Simulation summary

Q: What does RPBE give for Ga5Ba6N(10-14) surface (space group R-3c, no. 167)?
A: The RPBE ΔE_ads(*N) is -0.70 eV.

Q: What does r2SCAN give for Sn(PO4)F (space group C2/c)?
A: The volume per atom is 13.1 A^3/atom.